Simulation summary

When zinc(II) oxide [Pmmn, No. 59] is calculated with r²SCAN, the ε_elec from r2SCAN is 4.47. In experiments on ZnO (wurtzite, P63mc), the electronic permittivity is 3.7 (298 K).